Li3PS4 [I-42m] by DFT (LDA) → static dielectric constant ε0 6.8
Ti2Pt2SiGe [No. 115] by DFT-PBEsol (remark: doubtful) → static dielectric constant ε0 23.5